DFT-r2SCAN gives the germanium–carbon complex (GeSi–CO) in quartz (SiO2) (P3_221) (charge -2, C1 symmetry, local vibrational mode: the only one, in a phonon gap) a share of the mode's kinetic energy (on the defect's C) of 0.50, a share of the mode's kinetic energy (on a nearby O, the higher in share of 2 such) of 0.15, a share of the mode's kinetic energy (on a nearby O, the lower in share of 2 such) of 0.10, a share of the mode's kinetic energy (on a nearby Si) of 0.08, a share of the mode's kinetic energy (on a Si 1.79 Å from the defect's C) of 0.05 and an angle of the motion from the c axis (for the defect's C) of 79 degrees. DFT-r2SCAN predicts that the hydrogen–tellurium complex (H_i–Te_Si) in Si (charge +1, C3v symmetry, local vibrational mode: the 2nd highest of 2, a bend or wag of H across its bond to Si, 2-fold degenerate) has a share of the mode's kinetic energy (on the defect's H) of 0.98.